{"compound": "α-cristobalite SiO2(101) surface with 4.9 single silanol groups per nm²", "system": "band of the O-H stretch of weakly hydrogen-bonded OH bonded to Si (the lower in wavenumber of 2 such; one mode per cell) at the reacting site after the step O-SiMe3* + ZnEt2 → O-ZnEt* + SiMe3Et (earlier: SiMe3(NMe2) binds at O-H and loses NMe2 as HNMe2), 1.6 nm² per periodic cell", "method": "r2SCAN+rVV10", "remark": "not checked against measurements; the product may have lower forms", "infrared intensity (per cell, field normal to the surface) [km/mol]": 0.1}
{"compound": "amorphous InGaZnO4 with 6.9 OH/nm²", "system": "band of the bend of OH bonded to Ga and In (mixed with the Hf-O stretch of OH bonded to Hf and In; the lower in wavenumber of 2 such; one mode per cell) at the reacting site before the step O-H* + O-HfCl3* → (O)2HfCl2* + HCl (earlier: HfCl4 binds at O-H and loses Cl as HCl), 1.2 nm² per periodic cell", "method": "r2SCAN+rVV10", "remark": "not checked against measurements; one small patch, and a learned potential made the glass", "infrared intensity (per cell, field normal to the surface) [km/mol]": 2.0}
{"compound": "amorphous HfO2 with 6.7 OH/nm²", "system": "band of the O-H stretch of hydrogen-bonded OH bonded to two Hf (the lower in wavenumber of 2 such; one mode per cell) at the reacting site after the step O-H* + MoO2Cl2 → O-MoO2Cl* + HCl, 1.2 nm² per periodic cell", "method": "PBEsol", "remark": "not checked against measurements; one small patch, and a learned potential made the glass; the product may have lower forms; rough, from few k-points", "infrared intensity (per cell, summed over both in-plane directions) [km/mol]": 850}
{"compound": "H2S-covered zinc-blende ZnS(110) (one molecule per topmost Zn, degree of dissociation into SH and H equal to 1/3)", "system": "band of the wag of SH2 bonded to Zn (mixed with the rock of SH2 bonded to Zn; the 2nd highest in wavenumber of 3 such; one mode per cell) at the reacting site after the step S-H* + MoO2Cl2 → S-MoO2Cl* + HCl, 1.2 nm² per periodic cell", "method": "rev-vdW-DF2", "remark": "not checked against measurements; the product may have lower forms", "infrared intensity (per cell, field normal to the surface) [km/mol]": 1.3}